Computed values

Task: estimate the r2SCAN+rVV10 on rev-vdW-DF2 geometries result for one Cd atom on free-standing monolayer 1H-TaS2 with O in place of one S of the upper face (remark: not checked against measurements; noisy, as this method makes the sheet falsely magnetic).
Answer: barrier to pass through the sheet from where it lands (from above) 3.92 eV and barrier to pass through the sheet from where it lands (from below) 3.98 eV

Q: What does HSE06+rVV10 on r2SCAN+rVV10 geometries give for Zr single atom + V_S(top) in free-standing 1T-TiS2 monolayer (remark: not checked against measurements; the atom pulls one of the sheet's from its place; a trap on the path costs more to leave; from below, a trap on the path costs more to leave; assumes that the spin changes freely)?
A: The barrier to pass through the sheet from where it lands (from above) is 0.98 eV and the barrier to pass through the sheet from where it lands (from below) is 0.81 eV.

Q: What does rev-vdW-DF2 on r2SCAN+rVV10 geometries give for Sr adatom on free-standing 1L 1H-MoSe2 with one V_Mo point defect (remark: not checked against measurements; a trap on the path costs more to leave; leaving the opening costs more)?
A: The barrier to pass through the sheet from where it lands is 0.88 eV.

Q: What does HSE06+rVV10 on r2SCAN+rVV10 geometries give for one Mn adatom on freestanding perfect 1H-WSe2 monolayer with the in-plane lattice expanded by 4% biaxially (remark: not checked against measurements; a trap on the path costs more to leave; assumes that the spin changes freely)?
A: The barrier to pass through the sheet from where it lands is 0.95 eV.